[DFT-r2SCAN] VCrCl6, sheet: magnetic moment per atom = 0.62 μB/atom
[SevenNet-l3i5 (machine-learned potential)] Pd₂SeTe in No. 187: V/N = 20.7 Å³ per atom
[DFT-PBEsol] NaPb in P4/mmm, (110) surface, 9.5 Å film: average nearest-neighbor distance = 3.266 Å, geometric slab thickness excluding atomic radii = 7.941 Å, minimum nearest-neighbour distance = 3.151 Å
[r²SCAN+rVV10] In₃GaSe₃S in No. 6, two-dimensional crystal, 1L: cleavage energy E_cl = 0.25 J/m²
[DFT-HSE06] rock-salt PbTe in Fm-3m, (001) surface, 16.1 Å film: electron affinity (EA) = 3.60 eV; vs measured: PbTe (Fm-3m): electron affinity = 4.6 eV
[SevenNet-0 (machine-learned potential)] hafnium germanate (HfGeO₄) in No. 119, (1 0 0) facet, slab thickness = 7.7 Å: specific surface energy = 0.75 J/m²
[DFT-PBEsol] WMoSi₄, (100) slab, film thickness ca. 8 Å, Miller indices {001} in the underlying tetragonal lattice, Ge substitution at the outermost Si positions: E_vac − E_F = 4.52 eV
[rev-vdW-DF2] Ge₃Si₃N₈ in No. 6, neutral missing Si atom (VSi) (site 1 of 3), periodic cell with 28 atoms: net μ_spin per cell = 3.999 Bohr magnetons, max. atomic spin moment m_s = 0.654 Bohr magnetons
[DFT (LDA)] Si₅CGe₄(112̄0) in No. 160, slab thickness = 5.6 Å (remark: doubtful: it includes the strain energy of another functional's geometry): specific surface energy = 1.02 J/m²
[DFT-PBE] TaWGeSi₃ in No. 38, Sb-on-Si substitution (SbSi) (next to 5 Si, 2 Ta and 3 W), 1 of 18 replaced: DOS within ~0.4 eV of E_F = 0.264 states/eV per atom
[DFT-PBEsol] distrontium nitride (Sr₂N) in No. 166, (112̄0) facet, slab thickness = 7.6 Å: ionisation energy = 2.19 eV
[DFT-PBE] LaCu2Si2 in I4/mmm: DOS within ~0.2 eV of E_F = 0.288 states/eV per atom
[SCAN] Ga₂AlNP₂, (010) slab, ~7 Å thick, indexed on the ordered crystal's axes, outermost P replaced by Sb: ionisation energy = 5.31 eV
[DFT (LDA)] Ga₂AlPAs₂(112̄0) in No. 156, slab thickness = 4.0 Å: electron affinity (EA) = 3.84 eV
[DFT-PBEsol] hafnium titanate (HfTiO₄) in No. 7, (0 1 0) facet, slab thickness = 15.8 Å (remark: doubtful: the cells may differ in a second way, such as a distortion that only some of them made, so their differences needn't come from the stated change): calculated energy band gap = 3.12 eV; vs measured: HfTiO4 (orthorhombic, Pbcn): optical gap = 3.42 eV (film, as deposited, indirect allowed transition, XPS Hf:Ti 0.48:0.52, optical absorption)
[DFT (LDA)] Be6TeSe5 in Cm: ΔE_f = -0.72 eV per atom
[DFT-PBEsol] Li₅Bi(101̄0) in No. 155, slab thickness = 4.5 Å (remark: doubtful: it includes the strain energy of another functional's geometry): specific surface energy = 0.57 J/m²
[DFT-PBEsol] PtFe₃, (111) slab, thickness ≈ 8 Å, Pd substituted for the outermost Pt (remark: doubtful): spin polarization around the Fermi energy = -67.68 %
[DFT-PBEsol] Zr₂As₃P in No. 6, neutral missing P atom (VP) (7-fold site), periodic cell with 24 atoms: DOS within ~0.4 eV of E_F = 0.314 states/eV per atom
[DFT-HSE06] strontiofluorite (strontium difluoride), Ag-on-Sr substitution (AgSr), 1 of 8 replaced: calculated max. energy gap near E_F = 4.766 eV, calculated highest occupied to lowest unoccupied eigenvalue gap = 2.702 eV, net μ_spin per cell = 1 Bohr magnetons, max. atomic spin moment m_s = 0.680 Bohr magnetons
[DFT (LDA)] Ti₄CN(1 0 0) in No. 119, slab thickness = 6.2 Å: E_vac − E_F = 3.61 eV
[DFT-PBE] Ti₃AlN₄(112̄0) in No. 156, slab thickness = 8.0 Å: DOS within ~0.2 eV of E_F = 0.408 states/eV per atom
[HSE06@PBE] germanium(IV) selenide (GeSe₂) in No. 43: calculated energy band gap = 2.44 eV; vs measured: GeSe2 (amorphous): optical gap = 2.25 eV
[MACE-MPA-0 (machine-learned potential)] CoPt₃Cu₂ in No. 156: bulk elastic modulus = 205 GPa